Computed values

When Cu_4 on Si(100)-(2×1) fully terminated by Cl at one Cl per dimer atom (most stable structure located, not reacted with the substrate) is calculated with rev-vdW-DF2 (remark: the same calculation in r2SCAN+rVV10 missed its lab check; an atom lies within the surface; includes the cost of raising sunken adatoms to the surface; rests on an intact structure that is metastable against reacting with the surface), the per-atom dissociation energy of the supported cluster into isolated adatoms is 0.54 eV and the ΔE for detaching one adatom to infinite separation on the surface is 0.79 eV.

When a near-interface V_In in a pseudomorphic In0.5Ga0.5As/InP(001) heterostructure (in In0.5Ga0.5As, 2.2 Å from interface 1, bonded to 4 As atoms) is calculated with HSE (remark: one site in one model; one charge is only metastable; the defect moves or rebonds away from this site; this method missed its lab check; includes rebonding), the defect transition level above the valence band of In0.5Ga0.5As for charge +2 → +1, without lattice relaxation after the transition is 0.21 eV, the lattice relaxation energy following the vertical +2 → +1 transition is 0.61 eV and the ΔQ (+2/+1) is 7.5 amu^½ Å.

We ran PBEsol ΔSCF on HSE06 geometries on a Si atom (bonded to 1 H at 1.50 Å and 3 N at 1.67 to 1.74 Å; bonded to the added H; 1.8 Å into the amorphous Si3N4 from the interface) at an N vacancy with added H (charge 0; 0.3 Å into the amorphous Si3N4 from the interface) in a stack of (001)Si/Si3N4 structure (remark: atoms' shifts narrowly missed their lab check; one small model of the interface; atoms move off their sites; the frozen core made Si's shifts 12% too large in test molecules) and found that its Si 2p core-level shift relative to the same atom in the defect-free structure is -0.56 eV, its ΔEB^initial(Si 2p) vs. the same atom without the defect is -0.53 eV and its Si 2p ΔBE, final-state part (with defect minus without, same atom) is -0.03 eV.

When the removal of one surface atom as CF2(g) on diamond(100)-(2×1), with one H on each dimer atom, after replacing 4.0 H per nm² by F (1.01 nm² cell) is calculated with HSE06//r2SCAN+rVV10 (remark: not checked against measurements; an upper bound), the removal energy at the easiest site found, with any ligands taken from the surface is 9.07 eV.

We ran HSE06 ΔSCF on r2SCAN+rVV10 geometries on a surface Ga atom (bonded to 3 O, and to N of the adsorbate; 0.1 Å below the adsorbate-free surface's top heavy atom; one of 2 alike) beside intact adsorbed SiMe2(NMe2)2 on beta-Ga2O3 (010) (clean surface) (adsorption density 0.73 nm⁻²) (remark: its lab check passed, but had no case like this; the surface is metastable, as it has a lower form; at best metastable, as a reacted form is lower) and found that its Ga 2p3/2 binding energy shift relative to the substrate peak is 0.00 eV.

When the second transition state in the aqueous cleavage of the Si-Si bond of SiF2-Si on an edge of a ten-atom cage cut from silicon and capped with H, as on a (100) face (a cluster model of silicon) by water (helped by H3PO4) (3 further explicit waters, etchant at 1 mol/L, associative path; at this point: Si-Si breaks and 2 H transfers) is calculated with ωB97M-V/SMD//B3LYP-D4, the Si(central)–Si(leaving) Wiberg index is 0.11, the charge of the central Si in Knizia's intrinsic atomic orbital scheme is 1.59 e and the leaving-silicon IAO charge is -0.43 e.

When CHF3* on bixbyite In2O3(111) fluorinated with 3.4 bridging F per nm² (molecular adsorption, coverage 0.56 nm⁻²) is calculated with r2SCAN+rVV10, the deformation energy of the surface is 0.03 eV, the deformation energy of the adsorbate is 0.03 eV, the E_int between the deformed adsorbate and surface is -0.65 eV, the ΔEc,nl on adsorption (nonlocal dispersion term) is -0.22 eV, the change in zero-point energy upon adsorption is 0.02 eV and the maximum adsorbate vibrational wavenumber (harmonic approximation) is 3144 cm^-1.

We ran PBEsol + Boltzmann transport on Ta3B4 in #71 (remark: the same calculation in r2SCAN missed its lab check) and found that its ρa(295 K), phonon-limited is 7.24 micro-ohm cm, its electrical resistivity due to phonon scattering at 295 K, current along b is 9.40 micro-ohm cm, its phonon-limited electrical resistivity along c at 295 K is 10.4 micro-ohm cm and its orientationally averaged phonon-limited resistivity at 295 K is 8.82 micro-ohm cm.

We ran r²SCAN on an In atom (bonded to 6 O; 3.72 Å from the defect) at an O vacancy holding two H (charge +2; as one H on metal and a hydroxyl; the missing O was bonded to 3 In and 1 Ga; nearest metals In at 2.1 Å, Ga at 2.2 Å, In at 2.2 Å, In at 2.5 Å and In at 3.4 Å) in amorphous InGaO_x (In/Ga = 3/1) (remark: such values missed their lab check, which had only other elements; a learned potential made the glass) and found that its quadrupole coupling constant C_Q of ¹¹⁵In is 167 MHz and its asymmetry parameter of the nuclear quadrupole interaction is 0.59.

We ran HSE06 (relaxed in HSE06) + transition-state theory with r2SCAN prefactors on interstitial H in amorphous SnO2 (156-atom sample no. 4) (remark: a learned potential made the glass; the activation energy is too high, to judge by measurements on In-Ga-Zn oxides) and found that its log10 of the defect diffusivity in cm²/s, charge +1, 100 °C is -18.1, its log10 of the defect diffusivity in cm²/s, charge +1, 200 °C is -14.7, its log10 of the defect diffusivity in cm²/s, charge +1, 300 °C is -12.4 and its log10 of the defect diffusivity in cm²/s, charge +1, 400 °C is -10.8.

We ran ωB97X-D3(BJ) on the transition state of the gas-phase oxidative addition Ru(chd)(CO)2 + HF → RuH(chd)F(CO)2 (singlet path; chd: 1,3-cyclohexadiene) and found that its bond-breaking F···H distance is 1.43 angstrom, its Mayer bond order of the breaking F–H bond is 0.24, its r_Ru–F (forming bond) is 2.14 angstrom, its MBO(Ru···F) for the bond being formed is 0.45, its r_Ru–H (forming bond) is 1.60 angstrom and its MBO(Ru···H) for the bond being formed is 0.59.

When an unsupported 6-cation-layer (001) slab cleaved from ferroelectric o-Hf0.5Zr0.5O2 (Pca21) (polar axis c, Hf and Zr in alternate planes, 1×2 cell, with 2 × (OH⁻ added on the positive face and H⁺ added on the negative face), doped with 1 La for Hf and 1 F for O per 53 Å² cell, dopants in the middle layers) is calculated with PBEsol on r2SCAN+rVV10 geometries (remark: not checked against measurements; includes a lasting rearrangement of the host; includes a rearrangement of a face; sensitive to the arrangement of H; its sign can depend on which middle layer the dopants took), the doping-induced change in the vacuum level difference (positive polar surface minus negative polar surface) is 0.33 eV.

When adsorbed SiH3(NiPr2) on an unsupported WS2 monolayer (molecular adsorption, coverage 0.72 nm⁻²) is calculated with HSE06-D3//r2SCAN+rVV10 (remark: not checked against measurements), the energy of adsorption, negative when adsorption is favorable is -0.77 eV.

We ran r2SCAN molecular dynamics on one impact of a neutral 50 eV Ar atom on α-cristobalite SiO2(101) bearing 4.9 single silanols per nm² plus 2.5 added HF per nm² (impinging along the normal, aimed 0.1 Å from the highest Si, with the line 0.65 Å from an F atom 0.4 Å over the top and 0.10 Å from an Si atom 1.1 Å under the top, surface at 0 K) (remark: one trajectory, not a mean) and found that its largest depth attained by Ar along the inward normal from the uppermost host atom (negative above it) is 0.12 angstrom, its distance of closest approach between the projectile and any F atom is 1.42 angstrom, its distance of closest approach between the projectile and any H atom is 2.24 angstrom, its distance of closest approach between the projectile and any O atom is 1.78 angstrom and its distance of closest approach between the projectile and any Si atom is 1.84 angstrom.

When gaseous VO2 (name: vanadium dioxide) is calculated with G0W0@ωB97X-D3(BJ)//ωB97X-D3(BJ) (remark: not checked against measurements), the EB of occupied level 7 (numbered from the HOMO, degenerate levels grouped) is 12.7 eV, the EB of occupied level 8 (numbered from the HOMO, degenerate levels grouped) is 13.1 eV, the EB of occupied level 9 (numbered from the HOMO, degenerate levels grouped) is 27.0 eV and the EB of occupied level 10 (numbered from the HOMO, degenerate levels grouped) is 27.5 eV.

We ran DD-r2SCAN on S at the As position (SAs) in CuAu-I ordered In0.5Ga0.5As in #115 (chemically ordered alloy, most stable configuration at every charge state) (remark: not checked against measurements) and found that its lowest eigenvalue of the elastic dipole tensor in charge state +1, with the Fermi level at the VBM (positive for lattice expansion) is -2.5 eV, its intermediate principal value of the force dipole tensor (elastic dipole, positive for dilation of the crystal) in the +1 charge state, EF at the valence band top is -0.3 eV and its P_max(q = +1, EF = E_VBM), largest eigenvalue of the elastic dipole tensor (positive = expansion) is 0.8 eV.